{"formula": "dried a-SiO2 with strained, exposed Si atoms and 1.4 free OH groups per nm²", "case": "C atom (bonded to H and 2 N; C-N 1.31 to 1.37 Å) of intact adsorbed 1,2,4-triazole, at a coverage of 0.69/nm²", "xc": "PBEsol ΔSCF on r²SCAN+rVV10 geometries", "remark": "not checked against measurements; one small patch, and a learned potential made the glass; the surface is metastable, as it has a lower form", "core-level C 1s binding-energy shift (relative to C bonded to H and 2 N in gaseous triazole, 1.32 and 1.36 Å from its heavy neighbours) [eV]": 1.54}